{"compound": "wurtzite ZnO", "space_group": "#186", "system": "bismuth replacing zinc (BiZn), charge +1, no free-carrier scattering, 1e20 defects/cm³", "method": "HSE06 (partly with r2SCAN force constants) + T-matrix and Boltzmann transport", "remark": "the same calculation in r2SCAN missed its lab check on dopants that give free carriers; the defect's scattering is probably a little low", "mean inverse phonon lifetime at 1.5 THz from defect-induced force-constant changes alone [ns⁻¹]": 49, "mean inverse phonon lifetime at 2 THz from defect-induced force-constant changes alone [ns⁻¹]": 180, "mean inverse phonon lifetime at 3 THz from defect-induced force-constant changes alone [ns⁻¹]": 51, "mean inverse phonon lifetime at 4 THz from defect-induced force-constant changes alone [ns⁻¹]": 40}